DFT results

Crystal, Symmetry, Case, Method, Remark, Result
CoAuAs2, #164, "neutral antisite gold on the cobalt sublattice, 36-site supercell", rSCAN, -, density of states within about 0.4 eV of the Fermi level 0.588 states/eV per atom
WTaS4, -, "chlorine dopant on a sulfur site (next to 1 Ta and 2 W) in a sheet, 6.25% Cl substitution", PBE, -, density of states within about 0.4 eV of the Fermi level 0.338 states/eV per atom
NiPdCoFe, #47, -, PBE, -, density of states within about 0.4 eV of the Fermi level 0.773 states/eV per atom; spin polarisation near the Fermi level -53.55 %; largest spin moment on one atom 2.846 μB
ordered W0.25Mo0.75S0.25Te1.75, #6, -, PBE+D3(BJ), -, density of states within about 0.4 eV of the Fermi level 0.340 states/eV per atom
MoNbS2Se2, #187, "arsenic dopant on a selenium site, 1 out of 8", GFN1-xTB (tight binding), -, density of states within about 0.4 eV of the Fermi level 0.618 states/eV per atom
LiPtBa2As2, #38, -, PBEsol, doubtful, density of states within about 0.4 eV of the Fermi level 0.394 states/eV per atom
WCrCN, #25, -, r²SCAN+rVV10, -, density of states within about 0.4 eV of the Fermi level 0.371 states/eV per atom
MgLi2, #63, -, PBE, -, density of states within about 0.4 eV of the Fermi level 0.485 states/eV per atom
ditantalum silicide (Ta2Si), #140, -, r2SCAN, -, density of states within about 0.4 eV of the Fermi level 0.541 states/eV per atom
ordered Ta0.75Nb0.25C, #187, "chlorine dopant on a carbon site (next to 5 Ta), 1 out of 16", PBE, -, density of states within about 0.4 eV of the Fermi level 0.387 states/eV per atom
iridium (Ir), -, "neutral vacancy, 27-site supercell", PBEsol, -, density of states within about 0.4 eV of the Fermi level 0.989 states/eV per atom
Ta3TiSi4, Fmmm, -, PW91, -, density of states within about 0.4 eV of the Fermi level 0.447 states/eV per atom